Q: What does DFT (PBEsol) give for orthorhombic strontium calcium ruthenium oxide (SrCaRu<sub>2</sub>O<sub>6</sub>) (space group No. 44) (uniaxial [100] strain of +2%)?
A: The mean atomic volume is 11.7 Å3/atom.

Task: estimate the DFT (PBEsol) result for tetragonal ordered Cd<sub>0.2</sub>Mg<sub>0.8</sub>O (space group No. 119) (biaxial ε<sub>∥</sub> = -0.8%, (001) plane) (remark: doubtful).
Answer: directionally averaged hole effective mass (harmonic mean) 1.426 m0

Task: estimate the DFT (PBEsol) result for tetragonal potassium lead arsenide (KPbAs) (space group No. 131).
Answer: theoretical density 5.151 g/cm³, mean nearest-neighbor separation 2.963 angstrom, unit-cell parameter a 5.687 angstrom, c-axis lattice parameter 6.404 angstrom and mean distance d<sub>avg</sub> of the 2 nearest atoms from the K site 2.843 angstrom

Task: estimate the PET-MAD-S 1.6 (machine-learned potential) result for orthorhombic zinc lead sulfide (ZnPbS<sub>2</sub>) (space group No. 59).
Answer: formation energy from the elements -0.65 eV/atom